According to HISS + transition-state theory with r2SCAN prefactors, H at an interstitial site in low-density amorphous InGaZnO₄, ρ = 5.53 g cm⁻³ (mean over sites) (remark: a learned potential made the glass; not checked against measurements; only 11 of 32 sites gave a value; in r2SCAN it would probably ionise first at some sites; a larger cell would probably lower r2SCAN's barrier at some sites) has a log10 rate constant (s⁻¹) at 250 °C for transfer of H from metal to oxygen forming OH, lowest-barrier path, charge state -1 of 0.9.
At the DD-PBE0 + transition-state theory with r2SCAN prefactors level, a-In-Zn-O (In:Zn = 1:1) containing an O_i defect (mean over sites) (remark: a learned potential made the glass; not checked against measurements; it may sooner change its charge at most sites; a lower hop is often missed) shows a log10 of the lowest-barrier rate, s⁻¹, for relocating the O-O bond onto another O pair, charge state 0, T = 100 °C of -7.7, a log10 of the lowest-barrier rate, s⁻¹, for relocating the O-O bond onto another O pair, charge state 0, T = 250 °C of -1.7 and a log10 of the lowest-barrier rate, s⁻¹, for relocating the O-O bond onto another O pair, charge state 0, T = 400 °C of 1.6.
At the DD-PBE0 + transition-state theory with r2SCAN prefactors level, V_O defect in amorphous In-Hf oxide, In/Hf = 5/1 (mean over sites) (remark: a learned potential made the glass; not checked against measurements; only 8 of 24 sites gave a value; in r2SCAN it would probably ionise first at most sites; a larger cell would probably lower r2SCAN's barrier at most sites) shows a log10(rate/s⁻¹) at T = 100 °C, vacancy migration by the lowest-barrier single hop, charge 0 of -7.3, a log10(rate/s⁻¹) at T = 250 °C, vacancy migration by the lowest-barrier single hop, charge 0 of -1.3 and a log10(rate/s⁻¹) at T = 400 °C, vacancy migration by the lowest-barrier single hop, charge 0 of 2.0.
According to HSE06 + transition-state theory with r2SCAN prefactors, chlorine interstitial defect in amorphous In-Ga-Zn oxide of metal composition In:Ga:Zn = 1:1:2 (mean over sites) (remark: a learned potential made the glass; not checked against measurements; a lower hop is often missed; one hop doesn't show how mobile it is) has a decimal logarithm of the per-second rate for Cl hopping to another site over the lowest barrier, charge -1, at 100 °C of -7.6, a decimal logarithm of the per-second rate for Cl hopping to another site over the lowest barrier, charge -1, at 250 °C of -1.7 and a decimal logarithm of the per-second rate for Cl hopping to another site over the lowest barrier, charge -1, at 400 °C of 1.5.
At the HSE06 (relaxed in HSE06) + transition-state theory with r2SCAN prefactors level, hydrogen interstitial defect in amorphous In-Sn-Zn oxide of metal composition In:Sn:Zn = 1:1:1 (mean over sites) (remark: a learned potential made the glass; not checked against measurements; only 5 of 18 sites gave a value; a larger cell would probably lower r2SCAN's barrier at some sites) shows a log10 rate constant (s⁻¹) at 100 °C for transfer of H from metal to oxygen forming OH, lowest-barrier path, charge state -1 of 5.3, a log10 rate constant (s⁻¹) at 250 °C for transfer of H from metal to oxygen forming OH, lowest-barrier path, charge state -1 of 7.5 and a log10 rate constant (s⁻¹) at 400 °C for transfer of H from metal to oxygen forming OH, lowest-barrier path, charge state -1 of 8.7.
At the HSE06 + transition-state theory with r2SCAN prefactors level, interstitial O in amorphous Ga-Zn oxide (Ga:Zn = 2:1) (mean over sites) (remark: a learned potential made the glass; not checked against measurements; a lower hop is often missed) shows a log10 of the excess O²⁻ hopping rate in s⁻¹ over the lowest barrier, charge state -2, at 100 °C of 0.1, a log10 of the excess O²⁻ hopping rate in s⁻¹ over the lowest barrier, charge state -2, at 250 °C of 3.9 and a log10 of the excess O²⁻ hopping rate in s⁻¹ over the lowest barrier, charge state -2, at 400 °C of 6.0.
According to DD-PBE0 + transition-state theory with r2SCAN prefactors, Cl_O in amorphous In-Ga-Zn-O (In:Ga:Zn = 5:1:6) (mean over sites) (remark: a learned potential made the glass; not checked against measurements; a lower hop is often missed; one hop doesn't show how mobile it is) has a decimal logarithm of the per-second rate for Cl hopping to another site over the lowest barrier, charge +1, at 100 °C of -6.9, a decimal logarithm of the per-second rate for Cl hopping to another site over the lowest barrier, charge +1, at 250 °C of -1.2 and a decimal logarithm of the per-second rate for Cl hopping to another site over the lowest barrier, charge +1, at 400 °C of 2.0.
According to HISS + transition-state theory with r2SCAN prefactors, an O vacancy holding one H in amorphous In-Mg oxide (In:Mg = 5:1) (mean over sites) (remark: a learned potential made the glass; not checked against measurements; in r2SCAN it would probably ionise first at some sites) has a base-10 logarithm of the transition-state-theory rate (per second) of the lowest-barrier H hop between metal neighbors, q = +1, 100 °C of -4.6, a base-10 logarithm of the transition-state-theory rate (per second) of the lowest-barrier H hop between metal neighbors, q = +1, 250 °C of 0.4 and a base-10 logarithm of the transition-state-theory rate (per second) of the lowest-barrier H hop between metal neighbors, q = +1, 400 °C of 3.1.
According to DD-PBE0 + transition-state theory with r2SCAN prefactors, interstitial H in amorphous In-Ga-Zn oxide (In:Ga:Zn = 1:2:1) (mean over sites) (remark: a learned potential made the glass; not checked against measurements; leaves out hops that are too fast for the theory, which lowers the mean) has a log10(k/s⁻¹) for the lowest-barrier proton transfer between O atoms at 400 °C, q = +1 of 7.4.
At the HSE06 (relaxed in HSE06) + transition-state theory with r2SCAN prefactors level, an O vacancy holding one H in amorphous Ga-Zn oxide (Ga:Zn = 5:1) (mean over sites) (remark: a learned potential made the glass; not checked against measurements) shows a base-10 logarithm of the transition-state-theory rate (per second) of the lowest-barrier H hop between metal neighbors, q = +1, 250 °C of -1.4 and a base-10 logarithm of the transition-state-theory rate (per second) of the lowest-barrier H hop between metal neighbors, q = +1, 400 °C of 1.8.
According to DD-PBE0 + transition-state theory with r2SCAN prefactors, the V_O-2H complex in a-InGaO with In:Ga = 1:1 (mean over sites) (remark: a learned potential made the glass; not checked against measurements; leaves out hops that are too fast for the theory, which lowers the mean) has a base-10 logarithm of the transition-state-theory rate (per second) of the lowest-barrier H hop between metal neighbors, q = 0, 100 °C of -3.1, a base-10 logarithm of the transition-state-theory rate (per second) of the lowest-barrier H hop between metal neighbors, q = 0, 250 °C of 1.5 and a base-10 logarithm of the transition-state-theory rate (per second) of the lowest-barrier H hop between metal neighbors, q = 0, 400 °C of 4.1.
At the r2SCAN + transition-state theory level, oxygen vacancy in amorphous indium–gallium–zinc oxide (In:Ga:Zn atomic ratio 2:1:3) (mean over sites) (remark: a learned potential made the glass; not checked against measurements) shows a log10(rate/s⁻¹) at T = 100 °C, vacancy migration by the lowest-barrier single hop, charge +2 of 5.0 and a log10(rate/s⁻¹) at T = 250 °C, vacancy migration by the lowest-barrier single hop, charge +2 of 7.2.